According to harmonic transition-state theory on RPBE//rev-vdW-DF2, SiH(CH3)3* → Si(CH3)3* + H* on Mo(110) already carrying 7.1 × 10¹⁴ CH3/cm² (supercell area of 1.12 nm²) (remark: may be too fast, as any rise to the separated fragments isn't counted; the reactant is unbound in this method, so this means little) has a log10 of the forward rate constant in s⁻¹ (200 °C) of -3.6, a log10 of the forward rate constant in s⁻¹ (300 °C) of -1.1 and a log10 of the forward rate constant in s⁻¹ (400 °C) of 0.7.

At the harmonic transition-state theory on rev-vdW-DF2 level, the surface reaction Ir(acac)3(ads) → Ir(acac)2(ads) + acac(ads) on Ir(111) at an initial Si coverage of 7.4 nm⁻² (1.61 nm² cell, acac: acetylacetonate) (remark: this method missed its lab check on clean surfaces' barriers; DFT didn't follow the whole path; may be too fast, as any rise to the separated fragments isn't counted) shows a log10 of the forward rate constant in s⁻¹ (200 °C) of -1.1, a log10 of the forward rate constant in s⁻¹ (300 °C) of 1.6, a log10 of the forward rate constant in s⁻¹ (400 °C) of 3.4 and a log10 of the reaction probability per collision from the gas (300 °C) of -0.6.

According to harmonic transition-state theory on RPBE//rev-vdW-DF2, the reaction Ru(C6H6)(chd)* → Ru(chd)* + C6H6* on Al-terminated RuAl(100) precovered with 4.3 C2H5 per nm² (1.61 nm² cell, chd: 1,3-cyclohexadiene) (remark: the barrier may be too high, as the path starts above the reactants' lowest state; the saddle has no imaginary mode on a rigid slab; may be too fast, as any rise to the separated fragments isn't counted; the reactant is unbound in this method, so this means little) has a log10 of the forward rate constant in s⁻¹ (200 °C) of -18.0, a log10 of the forward rate constant in s⁻¹ (300 °C) of -12.8 and a log10 of the forward rate constant in s⁻¹ (400 °C) of -9.2.

According to harmonic transition-state theory on RPBE//rev-vdW-DF2, the reaction H2O* → OH* + H* on Ru(0001) precovered with 2.9 PF3 per nm² (1.02 nm² cell) has a log10 of the forward rate constant in s⁻¹ (200 °C) of 2.5, a log10 of the forward rate constant in s⁻¹ (300 °C) of 4.2, a log10 of the forward rate constant in s⁻¹ (400 °C) of 5.5 and a log10 of the backward rate constant in s⁻¹ (300 °C, per site at unit coverages) of 3.1.

According to harmonic transition-state theory on RPBE//rev-vdW-DF2, the surface reaction HCOOH* → HCOO* + H* on the (211) face of rhodium at an initial methylcyclopentadienyl (MeCp) coverage of 1.7 nm⁻² (supercell area of 1.78 nm²) (remark: the layer has a lower arrangement that the search missed) has a log10 of the forward rate constant in s⁻¹ (200 °C) of 12.1, a log10 of the forward rate constant in s⁻¹ (300 °C) of 12.3, a log10 of the forward rate constant in s⁻¹ (400 °C) of 12.4 and a log10 of the backward rate constant in s⁻¹ (300 °C, per site at unit coverages) of 2.6.

According to harmonic transition-state theory on optB88-vdW//rev-vdW-DF2, bond cleavage in SiI3CH3* yielding CH3* and SiI3* on a hexagonal MoSi2(10-11) surface terminated by Si atoms (remark: the same calculation in rev-vdW-DF2 missed its lab check on barriers) has a log10 of the forward rate constant in s⁻¹ (200 °C) of -3.8, a log10 of the forward rate constant in s⁻¹ (300 °C) of -0.9, a log10 of the forward rate constant in s⁻¹ (400 °C) of 1.2 and a log10 of the reaction probability per collision from the gas (300 °C) of -11.4.

According to harmonic transition-state theory on optB88-vdW//rev-vdW-DF2, SiH2Cl2* dissociation to SiHCl2* + H* on the (10-12) face of Si-terminated NbSi2 carrying 7.8 CH3O per nm² (supercell area of 1.53 nm²) (remark: the same calculation in rev-vdW-DF2 missed its lab check on clean surfaces' barriers; the surface itself rearranges; an adsorbed state may be short-lived; it may split as it lands; the saddle has no imaginary mode on a rigid slab; the layer rearranges into a higher form than its reference, and a lower one may exist) has a log10 of the forward rate constant in s⁻¹ (200 °C) of -5.7, a log10 of the forward rate constant in s⁻¹ (300 °C) of -2.9 and a log10 of the forward rate constant in s⁻¹ (400 °C) of -1.0.

At the harmonic transition-state theory on optB88-vdW//rev-vdW-DF2 level, the bond-breaking step that turns adsorbed SiI2 into adsorbed SiI plus iodine adatom on Co/Si-terminated CoSi2(110) (remark: the same calculation in rev-vdW-DF2 missed its lab check on barriers; an adsorbate has partly split) shows a log10 of the forward rate constant in s⁻¹ (200 °C) of 9.8, a log10 of the forward rate constant in s⁻¹ (300 °C) of 10.3 and a log10 of the forward rate constant in s⁻¹ (400 °C) of 10.6.

According to harmonic transition-state theory on rev-vdW-DF2, the reaction HCOO* → CO2* + H* on Pt(111) (remark: this method missed its lab check on barriers) has a log10 of the forward rate constant in s⁻¹ (200 °C) of 3.1, a log10 of the forward rate constant in s⁻¹ (300 °C) of 4.9, a log10 of the forward rate constant in s⁻¹ (400 °C) of 6.1 and a log10 of the backward rate constant in s⁻¹ (300 °C, per site at unit coverages) of -2.0.

According to harmonic transition-state theory on RPBE//rev-vdW-DF2, the reaction Al(iPr-amd)Cl2* → AlCl2* + iPr-amd* on Al-terminated NiAl(100) (iPr-amd: N,N'-diisopropylacetamidinate) (remark: the barrier may be far too high, as the path may not begin at the reactant's lowest pose) has a log10 of the forward rate constant in s⁻¹ (200 °C) of 11.6, a log10 of the forward rate constant in s⁻¹ (300 °C) of 12.0, a log10 of the forward rate constant in s⁻¹ (400 °C) of 12.2, a log10 of the backward rate constant in s⁻¹ (300 °C, per site at unit coverages) of 2.2 and a log10 of the reaction probability per collision from the gas (300 °C) of -8.1.

At the harmonic transition-state theory on RPBE//rev-vdW-DF2 level, the breakup of surface-bound SiH3Cl into an adsorbed SiH2Cl fragment and one hydrogen adatom on the scandium/silicon-terminated (010) face of ScSi (c the shortest axis, b the longest) (remark: a lower path, on which other bonds change too, may exist; it probably has a faster way to split; only an estimate, as no saddle converged) shows a log10 of the forward rate constant in s⁻¹ (200 °C) of 7.9, a log10 of the forward rate constant in s⁻¹ (300 °C) of 8.8, a log10 of the forward rate constant in s⁻¹ (400 °C) of 9.4, a log10 of the backward rate constant in s⁻¹ (300 °C, per site at unit coverages) of 4.3 and a log10 of the reaction probability per collision from the gas (300 °C) of -1.7.

At the harmonic transition-state theory on optB88-vdW//rev-vdW-DF2 level, the reaction SiH3Cl* → SiH2Cl* + H* on Ni/Si-terminated NiSi(111) precovered with 2.6 PF3 per nm² (1.16 nm² cell) (remark: the same calculation in rev-vdW-DF2 missed its lab check on clean surfaces' barriers; an adsorbed state may be short-lived) shows a log10 of the forward rate constant in s⁻¹ (200 °C) of 6.7, a log10 of the forward rate constant in s⁻¹ (300 °C) of 7.6 and a log10 of the forward rate constant in s⁻¹ (400 °C) of 8.3.

At the harmonic transition-state theory on rev-vdW-DF2 level, the reaction Zr(CH3CH(CH2)CH3)Br3* → Zr(CH3C(CH2)CH3)Br3* + H* on Al-terminated D023-ZrAl3(110) (remark: this method missed its lab check on barriers; the barrier may be too low, as DFT didn't follow the whole path) shows a log10 of the forward rate constant in s⁻¹ (200 °C) of 8.3, a log10 of the forward rate constant in s⁻¹ (300 °C) of 9.1, a log10 of the forward rate constant in s⁻¹ (400 °C) of 9.7 and a log10 of the backward rate constant in s⁻¹ (300 °C, per site at unit coverages) of 8.5.